Compound	System	Functional	Remark	O 1s XPS binding energy shift (initial-state approximation) referenced to the mean of all O sites in the defect-free film [eV]	Initial-state O 1s core-level binding energy shift relative to the same atom in the defect-free structure [eV]
amorphous oxide of In and Ga in the atomic ratio 2:1	O atom (bonded to 2 In and 1 Ga; 2.32 Å from the defect) at interstitial H (charge +1; as a hydroxyl; nearest metals In at 2.4 Å, In at 2.4 Å, In at 3.0 Å, Ga at 3.1 Å and Ga at 3.1 Å)	DFT (r2SCAN)	not checked against measurements; a learned potential made the glass; without the cell's charged background, about 0.2 eV higher per unit of positive charge; with the core hole its sign may differ	-0.82	-0.12
amorphous oxide of In and Zn in the atomic ratio 1:1	O atom (bonded to 2 In and 2 Zn; 3.91 Å from the defect) at an O vacancy holding one H (charge +1; as H on metal; the missing O was bonded to 1 In and 2 Zn; nearest metals Zn at 1.7 Å, Zn at 1.9 Å, In at 2.2 Å, Zn at 3.3 Å and Zn at 3.5 Å)	DFT (r2SCAN)	not checked against measurements; a learned potential made the glass; without the cell's charged background, about 0.2 eV higher per unit of positive charge; with the core hole its sign may differ	0.18	0.05
amorphous In-Ga-Zn oxide (In:Ga:Zn = 5:1:3)	O atom (bonded to 1 In, 1 Ga and 1 Zn; 2.67 Å from the defect) at an O vacancy holding one H (charge +1; as H on metal; the missing O was bonded to 1 In, 1 Ga and 1 Zn; nearest metals Ga at 1.7 Å, Zn at 1.8 Å, In at 2.3 Å, Zn at 3.4 Å and In at 3.5 Å)	DFT (r2SCAN)	not checked against measurements; a learned potential made the glass; without the cell's charged background, about 0.2 eV higher per unit of positive charge; with the core hole its sign may differ	0.07	0.31
amorphous oxide with a metal composition of In:Ga:Zn = 2:3:1	O atom (bonded to 2 In and 2 Zn; 2.59 Å from the defect) at an O vacancy with one H 2.9 Å away (charge -1; as H on metal; the missing O was bonded to 1 In and 2 Ga; the metals nearest to the vacant site are Ga at 1.4 Å, Ga at 1.6 Å, In at 2.2 Å, Ga at 2.8 Å and Ga at 3.5 Å)	DFT (r2SCAN)	not checked against measurements; a learned potential made the glass; metals trap two of the electrons, and in HSE06 such forms are almost never as stable as charge +1; without the cell's charged background, about 0.2 eV higher per unit of positive charge; with the core hole its sign may differ	-0.09	-0.42
amorphous InGaZnO4 (cooled at 3 K/ps)	O atom (bonded to 2 Ga and 1 Zn; 2.61 Å from the defect) at an O vacancy holding one H (charge -1; as H on metal; the missing O was bonded to 2 Ga and 2 Zn; nearest metals Ga at 1.6 Å, Zn at 1.7 Å, Zn at 2.0 Å, Ga at 2.5 Å and Zn at 3.4 Å)	DFT (r2SCAN)	not checked against measurements; a learned potential made the glass; it may ionize in a larger cell; metals trap two of the electrons, and in HSE06 such forms are almost never as stable as charge +1; without the cell's charged background, about 0.2 eV higher per unit of positive charge; with the core hole its sign may differ	0.21	0.11
amorphous oxide with a metal composition of In:Ga:Zn = 1:2:1	O atom (bonded to 2 In, 1 Ga and 1 Zn; 3.71 Å from the defect) at an O vacancy holding one H (charge -1; as H on metal; the missing O was bonded to 1 In, 1 Ga and 1 Zn; nearest metals Zn at 1.7 Å, Ga at 1.9 Å, In at 2.6 Å, Ga at 3.0 Å and Ga at 3.4 Å)	DFT (r2SCAN)	not checked against measurements; a learned potential made the glass; it may ionize in a larger cell; metals trap two of the electrons, and in HSE06 such forms are almost never as stable as charge +1; without the cell's charged background, about 0.2 eV higher per unit of positive charge; with the core hole its sign may differ	-0.17	-0.04
amorphous Ga-Zn oxide (Ga:Zn = 1:5)	O atom (bonded to 2 Ga and 1 Zn; 3.00 Å from the defect) at an O vacancy with one H 2.3 Å away (charge -1; as H on metal; the missing O was bonded to 2 Ga and 1 Zn; the metals nearest to the vacant site are Ga at 1.6 Å, Ga at 1.8 Å, Zn at 2.5 Å, Zn at 2.9 Å and Zn at 3.3 Å)	DFT (r2SCAN)	not checked against measurements; a learned potential made the glass; metals trap two of the electrons, and in HSE06 such forms are almost never as stable as charge +1; without the cell's charged background, about 0.2 eV higher per unit of positive charge; with the core hole its sign may differ	0.00	-0.13
amorphous oxide of In and Zn in the atomic ratio 2:1	O atom (bonded to 3 In; to 4 In without the defect; 2.35 Å from the defect) at an O vacancy (charge +2; the missing O was bonded to 3 In and 1 Zn; nearest metals In at 2.3 Å, In at 2.5 Å, In at 2.6 Å, In at 2.8 Å and Zn at 2.9 Å)	DFT (r2SCAN)	not checked against measurements; a learned potential made the glass; includes a lasting rearrangement of the glass; without the cell's charged background, about 0.2 eV higher per unit of positive charge; with the core hole its sign may differ	0.17	-0.36